{"compound": "GaEt3 adsorbed on bare Rh(111)", "system": "molecularly adsorbed at 1.01 per nm²", "method": "r2SCAN+rVV10", "remark": "at best metastable, as a reacted form is lower in r2SCAN+rVV10", "sum of the net atomic Bader charges over the adsorbate [e]": 0.09, "work function change upon adsorption [eV]": -1.27}
{"compound": "Si(100)-(2×1) slab with one OH at the same end of every dimer in a row and one H at the opposite end", "system": "C atom (in C2H4O2; bonded to 3 H and C) of reacted acetic acid (inserted into a surface Si-Si bond), adsorbed at a surface density of 0.85 × 10¹⁴ per cm²", "method": "r2SCAN on r2SCAN+rVV10 geometries", "remark": "other products may be lower", "ground-state partial charge on C from Bader analysis [e]": 0.06, "final-state partial charge on C from Bader analysis, including the charge of the core hole [e]": -1.08, "ΔN_Bader of the adsorbate (core-hole state minus ground state, overestimates charge transfer)": 0.22}
{"compound": "the gas-phase dissociative electron attachment e⁻ + Ru(allyl)Cl(CO)2 → Ru(allyl)(CO)2⁻ + Cl", "method": "PBE0-D3(BJ)//ωB97X-D3(BJ)", "remark": "not checked against measurements", "thermodynamic threshold (T = 0 K) [eV]": 1.36}
{"compound": "Sr2TiO4:Sn (Ruddlesden-Popper structure, 1 Sn in place of Ti per 4 f.u.)", "system": "fully relaxed, space group P4/m, axes of the ideal Ruddlesden-Popper cell with a ≤ b", "method": "PBEsol on r2SCAN+rVV10 geometries", "remark": "this method missed its lab check", "optical dielectric constant along the a axis": 4.74, "bb component of the electronic dielectric tensor": 4.74, "ε∞ (E ∥ c)": 4.61}
{"compound": "initially bare β-Si3N4(10-10) surface at an adsorbed Cl coverage of 13.6 nm⁻²", "system": "lateral cell area of 1.32 nm²", "method": "r2SCAN+rVV10", "remark": "a rebuilt layer, which a real surface needn't reach; from a provisional projection", "mean ICOHP per Cl–Si bond, added Cl with 1 Si neighbours [eV]": -7.85, "mean ICOBI per Cl–Si bond, added Cl with 1 Si neighbors": 0.90}
{"compound": "BPSG (Si28B6P4O75 model, Si:B:P = 14:3:2)", "system": "one Ne atom, at one cell's bottleneck, in a ring of 5 Si, 3 B, 1 P and 9 O atoms, centred 1.92 Å from the nearest atom of the undisturbed glass, closest contact Ne to B 2.30 Å", "method": "rev-vdW-DF2 on r2SCAN+rVV10 geometries", "remark": "not checked against measurements; the glass is a bond-switching model; the top is approximate, as no saddle converged", "gas permeation barrier, taken as the maximum insertion energy along the easiest path through the glass with respect to the free gas [eV]": 0.71, "activation energy for diffusion, from the most stable site to the top of the easiest path through the glass [eV]": 0.83}
{"compound": "Al/Ta co-substituted Pca2₁ Hf0.5Zr0.5O2 (Al on 6.25% of cation sites, Ta on 6.25% of cation sites)", "system": "zero stress, single Hf14Zr14Al2Ta2O64 SQS cell, homogeneous polarization switching with polar and spacer layers interchanged", "method": "DFT-PBEsol", "remark": "not checked against measurements; another path to the same state is lower", "ferroelectric switching barrier [meV per formula unit]": 58.6}
{"compound": "aqueous [CrCl2(H2O)3]", "system": "square pyramidal, quintet", "method": "B3LYP-D4/C-PCM with no outer waters", "bond length d(Cr-Cl) [Å]": 2.376, "minimum Cr–O(H2O) bond distance [Å]": 2.085, "longest Cr–O(H2O) bond [Å]": 2.395}
{"compound": "aqueous SiH2(OH)-SiH2BH3⁻", "system": "before any attack on the bond shown by the dash", "method": "ωB97M-V/SMD//B3LYP-D4", "remark": "continuum solvation is poor at so high a charge", "Si–Si(leaving group) Wiberg bond index": 0.97, "partial charge on the central Si from IAO population analysis [e]": 0.82, "IAO partial charge of the leaving silicon atom [e]": 0.30, "HOMO energy [eV]": -8.470, "ε_LUMO (orbital may be diffuse) [eV]": 0.913}
{"compound": "gas-phase dissociation CH3CO⁻ → CH2=C=O⁻ + H", "system": "parent molecule: acetyl radical", "method": "ωB97M-V//ωB97X-D3(BJ)", "remark": "not checked against measurements", "ΔE of dissociation at 0 K [eV]": 2.49}
{"compound": "amorphous In2O3", "system": "O atom (bonded to 3 In; 3.35 Å from the defect) at an O vacancy holding one H (charge +1; as H on metal; the missing O was bonded to 4 In; nearest metals In at 2.2 Å, In at 2.2 Å, In at 2.4 Å, In at 2.6 Å and In at 3.6 Å)", "method": "DFT (r2SCAN)", "remark": "not checked against measurements; a learned potential made the glass; includes a lasting rearrangement of the glass; without the cell's charged background, about 0.2 eV higher per unit of positive charge; with the core hole its sign may differ", "O 1s binding energy shift in the initial-state approximation, relative to the O mean in the pristine film [eV]": -0.84, "defect-induced initial-state shift in the O 1s binding energy of the same atom [eV]": 0.09}
{"compound": "bare TiSi2 (001) substrate (C54 phase)", "system": "surface Ti atom (bonded to 2 H and 8 Si, and to B of the adsorbate; 0.1 Å above the adsorbate-free surface's top heavy atom) beside reacted B2H6 (rearranged), adsorbed at a surface density of 0.64 × 10¹⁴ per cm²", "method": "r2SCAN ΔSCF on r2SCAN+rVV10 geometries", "remark": "its lab check passed, but had no case like this; the thin slab distorts; the surface is metastable, as it has a lower form; other products may be lower", "Ti 2p3/2 binding energy shift relative to the substrate peak [eV]": 0.78, "Ti 2p3/2 BE shift from the substrate line (initial-state part only) [eV]": 1.13, "Ti 2p3/2 XPS shift due to final-state effects, measured from the substrate's own peak [eV]": -0.35}
{"compound": "rutile titania", "system": "gallium substitutional on titanium (GaTi), charge -1, atom: Ti with 6 O at 1.90 to 2.05 Å, 3.5 Å from the defect", "method": "HSE06 ΔSCF on r2SCAN geometries", "remark": "such values missed their lab check, which had only other elements", "Ti 2p core-level shift (CLS) referenced to the ideal bulk crystal [eV]": -0.08}
{"compound": "polar orthorhombic (Pca21) Hf0.5Zr0.5O2 with Mg on 3.12% of the cation sites and compensating vacancies on 1.56% of the O sites", "system": "stress-free, one quasi-random Zr16Hf15MgO63 cell", "method": "DFT (r2SCAN)", "mean static dielectric constant at fixed strain": 23.6, "ε11^S (static, a = long axis)": 20.3, "static dielectric constant along b at fixed strain": 25.2, "static dielectric constant parallel to the polarization axis c at constant strain": 25.3}
{"compound": "clean Ru(0001) surface", "system": "surface Ru atom (bonded to 9 Ru, and to 2 C of the adsorbate; 0.2 Å above the adsorbate-free surface's top heavy atom) beside intact adsorbed 1,3-dimethylimidazol-2-ylidene, adsorbed at a surface density of 0.99 × 10¹⁴ per cm²", "method": "r2SCAN ΔSCF on r2SCAN+rVV10 geometries", "remark": "its lab check passed, but had no case like this", "Ru 3d5/2 core-level binding energy relative to EF (calibrated against one experimental peak) [eV]": 279.69, "Ru 3d5/2 binding energy shift relative to the substrate peak [eV]": -0.31, "Ru 3d5/2 BE shift from the substrate line (initial-state part only) [eV]": -0.34, "Ru 3d5/2 XPS shift due to final-state effects, measured from the substrate's own peak [eV]": 0.03}
{"compound": "interstitial fluorine in amorphous indium gallium zinc oxide (In:Ga:Zn = 1:1:4)", "system": "EF at the CBM, referenced to ½F2", "method": "DD-PBE0", "remark": "a learned potential made the glass; not checked against measurements", "standard deviation of the site-dependent formation energy for the charge state q = -1 [eV]": 0.18}
{"compound": "InGaZnO4 (amorphous)", "system": "O atom (bonded to 1 In, 1 Ga and 2 Zn; 3.06 Å from the defect) at an O vacancy holding two H (charge +2; as one H on metal and a hydroxyl; the missing O was bonded to 1 In, 1 Ga and 1 Zn; nearest metals Ga at 1.8 Å, In at 2.4 Å, Zn at 2.5 Å, Zn at 3.0 Å and Ga at 3.6 Å)", "method": "HSE06 on r2SCAN geometries", "remark": "such values missed their lab check; a learned potential made the glass", "C_Q (e²qQ/h) of ¹⁷O [MHz]": -3.66}
{"compound": "monoclinic hafnia", "system": "strontium substitutional on hafnium (SrHf), μ_tot(q = +2) = 2 μB, μ_tot(q = +1) = 1 μB, q = +1 in a metastable atomic configuration", "method": "r2SCAN + one-dimensional multiphonon theory with HSE06 coupling", "remark": "one charge would lose its carrier to a band; the host also self-traps holes; from an extrapolated curve; such values missed their lab check badly, and real capture can be far faster", "hole capture cross section by direct multiphonon emission at 300 K for the defect in charge state +1 [cm²]": 1e-21}
{"compound": "amorphous In-Ga-Zn oxide (In:Ga:Zn = 4:2:3)", "system": "O atom (bonded to 4 In at 2.17 to 2.35 Å), defect-free, quenched sample 2", "method": "HSE06 on r2SCAN geometries", "remark": "such values missed their lab check; a learned potential made the glass; the sign means little, as η is near 1", "C_Q (e²qQ/h) of ¹⁷O [MHz]": -2.87}
{"compound": "amorphous phase of MgAl2O4", "system": "reaction Mg-O + H2O → Mg-OH + H-O of one molecule with one Mg-O bond, at one 2.27 Å bond picked for a low transition state, with the attacked Mg bonded to 5 O, and the leaving O to 2 Al and 2 Mg at angles of 86°, 89° and 127° to the bond, in the product", "method": "r2SCAN+rVV10", "remark": "a learned potential made the glass; other bonds change too", "q_Bader(attacked Mg) [e]": 1.70, "Bader charge of the leaving oxygen [e]": -1.53, "net atomic charge of the molecule's O from Bader analysis [e]": -1.46, "Bader effective charge of the H atom that undergoes transfer [e]": 0.62}
{"compound": "periclase (magnesia)", "system": "nitrogen substitutional on oxygen (NO), charge -1, defect conc. 1E20 cm-3, w/o free-carrier scattering", "method": "HSE06 (partly with r2SCAN force constants) + T-matrix and Boltzmann transport", "remark": "the same calculation in r2SCAN missed its lab check on dopants that give free carriers; the defect's scattering is probably a little low", "κL (300 K, defect IFC perturbation only) [W/(m·K)]": 51.9}
{"compound": "gas-phase EI fragmentation pathway TiF(OH) + e⁻ → Ti(OH) + F⁺ + 2e⁻", "method": "r2SCAN-D4//ωB97X-D3(BJ)", "remark": "not checked against measurements; a ground state's spin is unsure", "thermodynamic threshold (T = 0 K) [eV]": 24.12}
{"compound": "amorphous 2:2:1 indium-gallium-zinc oxide", "system": "O atom (bonded to 1 In, 1 Ga and 1 Zn at 1.83 to 2.06 Å), defect-free quenched configuration #3", "method": "LAK on r2SCAN geometries", "remark": "such values missed their lab check; a learned potential made the glass", "C_Q (e²qQ/h) of ¹⁷O [MHz]": 5.33}
{"compound": "gas-phase reaction As(OEt)3 + H2O → As(OH)(OEt)2 + EtOH", "method": "transition-state theory on ωB97M(2)//ωB97M-V", "remark": "not checked against measurements; the barrier from the reactants' complex may be much higher", "lg(k′/s⁻¹) at 200 °C and 100 Pa coreactant partial pressure, pseudo-first-order": -10.0, "lg(k′/s⁻¹) at 300 °C and 100 Pa coreactant partial pressure, pseudo-first-order": -7.9, "lg(k′/s⁻¹) at 400 °C and 100 Pa coreactant partial pressure, pseudo-first-order": -6.5}
{"compound": "gas-phase reaction TiCl4(OMe2) → TiCl4 + Me2O", "method": "PBE0-D3(BJ)", "remark": "not checked against measurements", "DH_298 (bond dissociation enthalpy) [kJ/mol]": 34.1, "reaction entropy at 298 K and 1 bar [J/(mol K)]": 150}
{"compound": "reaction [InF3(H2O)4] + F⁻ ⇌ [InF4(H2O)2]⁻ + 2 H2O in aqueous solution", "method": "DLPNO-CCSD(T)/CBS//B3LYP-D4 plus ωB97M-V/SMD solvation with no outer waters", "remark": "the same calculation in ωB97M-V/SMD missed its lab check; the method's mean absolute error on like measurements is 9.5 log units", "log₁₀ K_bind (25 °C)": 19.3}
{"compound": "electron-induced dipolar dissociation (DD) of an isolated Ga(OAc) molecule into Ga⁺ and [OAc]⁻", "method": "ωB97M-V//ωB97X-D3(BJ)", "remark": "not checked against measurements", "thermodynamic threshold (T = 0 K) [eV]": 7.44}
{"compound": "gas-phase reaction Cr(dmamp)3 → Cr(dmamp)2 + dmamp", "system": "dmamp: 1-dimethylamino-2-methyl-2-propoxo", "method": "a collision-limit estimate on PBE0-D3(BJ)", "remark": "not checked against measurements", "log10 of the upper limit to the high-pressure-limit rate constant (s⁻¹) at 200 °C": -5.6, "log10 of the upper limit to the high-pressure-limit rate constant (s⁻¹) at 300 °C": -0.6, "log10 of the upper limit to the high-pressure-limit rate constant (s⁻¹) at 400 °C": 2.8}
{"compound": "C", "space_group": "Fd-3m", "system": "Au on C's site, charge -1, 2 unpaired electrons, no free-carrier scattering", "method": "PBEsol (partly with r2SCAN force constants) + T-matrix and Boltzmann transport", "remark": "the same calculation in r2SCAN missed its lab check on dopants that give free carriers; leaves out scattering by the defect's spin or reorientation; rough, as its spin state depends on the k-points", "lattice thermal conductivity κL (300 K, 1e17 defects/cm³) [W/(m·K)]": 2200, "lattice thermal conductivity at 300 K for a defect concentration of 1 × 10¹⁸ cm⁻³ [W/(m·K)]": 1920, "lattice thermal conductivity at 300 K for a defect concentration of 1 × 10¹⁹ cm⁻³ [W/(m·K)]": 1110, "lattice thermal conductivity at 300 K for a defect concentration of 1 × 10²⁰ cm⁻³ [W/(m·K)]": 276, "κL at 300 K with 1 × 10²¹ defects/cm³ [W/(m·K)]": 44.0}
{"compound": "hexagonal MoP (molybdenum phosphide)", "space_group": "P-6m2", "system": "free-standing (0001) slab, 1.75 nm thick,, thickness 11 atomic layers, two Mo-terminated surfaces, plus an ordered top-side O adlayer, areal density 5.5 at./nm², T = 300 K, I ∥ [11-20]", "method": "PBEsol + non-self-consistent spin-orbit coupling on rescaled r2SCAN geometries", "remark": "not checked against measurements", "ballistic conductance per unit width at E − EF = -0.2 eV [G₀/nm]": 11.9, "ballistic conductance per unit width at E − EF = -0.1 eV [G₀/nm]": 11.5, "ballistic conductance per unit width at E − EF = +0.1 eV [G₀/nm]": 11.5, "ballistic conductance per unit width at E − EF = +0.2 eV [G₀/nm]": 11.2}
{"compound": "interstitial H in amorphous In-Ga-Zn oxide (In:Ga:Zn = 5:1:6)", "system": "charge -1, with H bonded to Zn at 1.69 Å, In at 2.07 Å, In at 2.17 Å, and 2.44 Å from the nearest O", "method": "DFT (r2SCAN)", "remark": "a learned potential made the glass; this method's wavenumbers just missed their lab check", "wavenumber of the stiffest harmonic H mode [1/cm]": 1504, "Bader atomic charge of H [e]": -0.50}
{"compound": "orthorhombic Ru-Al compound RuAl2", "space_group": "Fddd", "method": "rev-vdW-DF2", "minimum Al-Al distance [Å]": 2.605, "nearest Al–Ru separation [Å]": 2.577, "minimum Ru-Ru distance [Å]": 3.205}